Calculated properties

monoclinic La9C56 in C2/m / r2SCAN+rVV10 / cell volume per atom: 12 Å³/atom
cubic Li3Ge in Fm-3m / r²SCAN / cell volume per atom: 15 Å³/atom